Simulation summary

- cubic Laves phase PuNi2 (space group Fd-3m): r²SCAN formation energy per atom -0.30 eV per atom
- ordered Ge0.75Si0.25O2 (space group #154): r²SCAN formation energy per atom -2.07 eV per atom
- BaSr3Pd2 (space group C2/m): r2SCAN+rVV10 formation energy per atom -0.41 eV per atom
- LiUBr4 (space group C2/m): r2SCAN+rVV10 formation energy per atom -1.67 eV per atom
- Pd0.746Pt0.254 (space group #225), randomly substituted solid solution: r²SCAN formation energy per atom -0.02 eV per atom
- Pt2AsTe (space group #160): r2SCAN+rVV10 formation energy per atom -0.30 eV per atom
- TaCrAlC (space group #194), randomly substituted solid solution: r²SCAN formation energy per atom -0.30 eV per atom
- PdPtTe (space group C2/m): r2SCAN+rVV10 formation energy per atom -0.19 eV per atom
- In0.75Al0.25N (space group P63mc), random alloy: r²SCAN formation energy per atom -0.44 eV per atom
- NaNbCl6 (space group #14): r2SCAN+rVV10 formation energy per atom -1.73 eV per atom
- Cu2Ge0.267Sn0.733Te3 (space group #44), randomly substituted solid solution: r2SCAN+rVV10 formation energy per atom -0.13 eV per atom
- (Mo0.238Nb0.762)2C (space group #162), randomly substituted solid solution: r²SCAN formation energy per atom -0.49 eV per atom
- GdTe2 (space group P4/nmm): r2SCAN+rVV10 formation energy per atom -1.40 eV per atom
- Y1.25Lu3.75Ge3 (space group P63/mcm), random alloy: r²SCAN formation energy per atom -0.88 eV per atom
- Sc1.5Zr1.5Fe2Si3 (space group #63), randomly substituted solid solution: r²SCAN formation energy per atom -0.70 eV per atom
- Mg2Te3O8 (space group #15): r²SCAN formation energy per atom -1.74 eV per atom
- AgSb (space group #63): r2SCAN+rVV10 formation energy per atom 0.10 eV per atom
- Ag0.9Cu0.1AlO2 (space group #166), randomly substituted solid solution: r²SCAN formation energy per atom -2.19 eV per atom
- (Sc0.104Lu0.896)2O3 (space group #206), randomly substituted solid solution: r²SCAN formation energy per atom -3.85 eV per atom
- Hf3.75Ti1.25Si4 (space group #92), randomly substituted solid solution: r²SCAN formation energy per atom -0.82 eV per atom
- LaGdO3 (space group P-3m1), random alloy: r²SCAN formation energy per atom -3.67 eV per atom
- Fe0.5Ni0.5B (space group #63), randomly substituted solid solution: r²SCAN formation energy per atom -0.24 eV per atom
- As2S1.5Se1.5 (space group #14), randomly substituted solid solution: r2SCAN+rVV10 formation energy per atom -0.15 eV per atom
- NiCoMnSe3 (space group #11): r2SCAN+rVV10 formation energy per atom -0.43 eV per atom
- CuMn3Br8 (space group #12): r2SCAN+U+rVV10 formation energy per atom -1.03 eV per atom
- EuCo2As2 (space group #139): r²SCAN formation energy per atom -0.66 eV per atom
- HgMgTe (Hg content 11.4%) (space group #216), randomly substituted solid solution: r2SCAN+rVV10 formation energy per atom -0.93 eV per atom
- CdSeTe (Te content 62.5%) (space group #186), randomly substituted solid solution: r2SCAN+rVV10 formation energy per atom -0.58 eV per atom
- ordered ZnTe0.5Se0.5 (space group #8): r2SCAN+rVV10 formation energy per atom -0.66 eV per atom
- SrCuSF (space group P4/nmm): r²SCAN formation energy per atom -2.31 eV per atom
- Ca2NiRuO6 (space group #12): r²SCAN formation energy per atom -2.01 eV per atom
- rock-salt LaAs (space group Fm-3m): r2SCAN+rVV10 formation energy per atom -1.83 eV per atom [experimental value: formation enthalpy -73 kcal/mol, or -1.58 eV/atom (NaCl structure)]